{"formula": "grain-boundary diffusion of W in the fcc Rh Σ5 (001) twist boundary", "xc": "DFT-r2SCAN", "remark": "this method missed its lab check", "migration energy of the W–vacancy pair on Rh sites along [310] [eV]": 1.04, "migration energy of the W–vacancy pair on Rh sites along [-130] [eV]": 1.00, "energy barrier for W interstitial or interstitialcy migration along [310] [eV]": 1.00, "energy barrier for W interstitial or interstitialcy migration along [-130] [eV]": 1.02}